Simulation summary

r2SCAN+rVV10//rev-vdW-DF2 predicts that the bond scission of adsorbed CH2OH that gives CH2* and OH* on Si-terminated C54-type TiSi2(111) (remark: not checked against measurements) has a reaction energy (each species adsorbed separately) of -1.18 eV.
HSE06-D3(BJ)//r2SCAN+rVV10 predicts that the reaction SiMe2(NMe2)2 → SiMe2(NMe2)* + NMe2* (SiMe2(NMe2)2 = bis(dimethylamino)dimethylsilane) on a-WO3 with 4.1 OH/nm² (W native oxide model) (lateral cell area: 1.46 nm²) (remark: not checked against measurements; one patch of a glass that a learned potential made) has a reaction energy (from the separated reactants to the adsorbed products) of -1.28 eV.
rev-vdW-DF2 gives scission of PH2* into PH* and H* on the (011) face of IrSi terminated by Si (axes b < a < c) (remark: not checked against measurements) a reaction energy (each species adsorbed separately) of -0.13 eV.
r2SCAN+rVV10//rev-vdW-DF2 gives the reaction Ru(C2H5)Cp(CO)2* + H* → RuCp(CO)2* + C2H6* on Ru(10-15) (remark: this method puts whole depositions too far uphill) a reaction energy (each species adsorbed separately) of -1.37 eV.